DFT results

| Crystal | Space group | Case | Functional | Electronic permittivity by independent particles |
|---|---|---|---|---|
| TlCaI3 | Cmcm | gap: HSE06, wavelength: 589, thickness: 500 | r2SCAN+rVV10 with independent particles and HSE06's gap | 4.57 |
| CaLu2O4 | Fd-3m | gap: HSE06, wavelength: 589, thickness: 500 | r2SCAN with independent particles and HSE06's gap | 3.45 |
| K2LiTlCl6 | Fm-3m | gap: HSE06, wavelength: 589, thickness: 500 | r2SCAN+rVV10 with independent particles and HSE06's gap | 3.17 |
| Cs3MgBr5 | I4/mcm | gap: HSE06, wavelength: 589, thickness: 500 | r2SCAN+rVV10 with independent particles and HSE06's gap | 2.86 |
| RhNbO4 | P-1 | gap: HSE06, wavelength: 589, thickness: 500 | r2SCAN with independent particles and HSE06's gap | 8.03 |
| Nb2I5Br3 | P1 | gap: HSE06, wavelength: 589, thickness: 500 | r2SCAN+D4 with independent particles and HSE06's gap | 7.12 |
| enargite-type copper thiophosphate | - | gap: HSE06, wavelength: 589, thickness: 500 | r2SCAN with independent particles and HSE06's gap | 7.76 |
| Lu2MgTiO6 | P2_1/c | gap: HSE06, wavelength: 589, thickness: 500 | r2SCAN with independent particles and HSE06's gap | 4.30 |
| SrCu2O2 | I4_1/amd | gap: HSE06, wavelength: 589, thickness: 500 | r2SCAN with independent particles and HSE06's gap | 4.96 |
| Ra3Dy4O9 | R32 | gap: HSE06, wavelength: 589, thickness: 500 | PBE with independent particles and HSE06's gap | 4.05 |
| KCuHfSe3 | Cmcm | gap: HSE06, wavelength: 589, thickness: 500 | r2SCAN+rVV10 with independent particles and HSE06's gap | 7.84 |
| Rb2PtI2Br4 | I4/mmm | gap: HSE06, wavelength: 589, thickness: 500 | r2SCAN+rVV10 with independent particles and HSE06's gap | 4.98 |
| TlCa2TaO6 | P21/c | gap: HSE06, wavelength: 589, thickness: 500 | r2SCAN+rVV10 with independent particles and HSE06's gap | 4.42 |
| LuAcS3 | Cmcm | gap: HSE06, wavelength: 589, thickness: 500 | r2SCAN+rVV10 with independent particles and HSE06's gap | 6.10 |
| Mg4FeH6 | Cmmm | gap: HSE06, wavelength: 589, thickness: 500 | r2SCAN with independent particles and HSE06's gap | 9.11 |
| Y2CdSeS3 | R-3m | gap: HSE06, wavelength: 589, thickness: 500 | r2SCAN+D4 with independent particles and HSE06's gap | 5.63 |
| Ca2HgTeO6 | P-1 | gap: HSE06, wavelength: 589, thickness: 500 | r2SCAN with independent particles and HSE06's gap | 3.94 |
| Cs2LiIr(CN)6 | Fm-3m | gap: HSE06, wavelength: 589, thickness: 500 | r2SCAN+rVV10 with independent particles and HSE06's gap | 2.92 |
| Bi4Se3S3 | P21/m | gap: HSE06, wavelength: 589, thickness: 500 | r2SCAN+rVV10 with independent particles and HSE06's gap | 13.56 |
| (P4S4)(NH3)2 | P1 | gap: HSE06, wavelength: 589, thickness: 500 | r2SCAN+D4 with independent particles and HSE06's gap | 4.61 |
| RbLaTe4 | P4/nbm | gap: HSE06, wavelength: 589, thickness: 500 | r2SCAN+rVV10 with independent particles and HSE06's gap | 8.27 |
| LiSbS2 | Pnma | gap: HSE06, wavelength: 589, thickness: 500 | r2SCAN+D4 with independent particles and HSE06's gap | 7.50 |
| KTlCl2 | P4/mmm | gap: HSE06, wavelength: 589, thickness: 500 | r2SCAN+rVV10 with independent particles and HSE06's gap | 3.46 |
| TmAgTe2 | P3m1 | gap: HSE06, wavelength: 589, thickness: 500 | PBE with independent particles and HSE06's gap | 8.84 |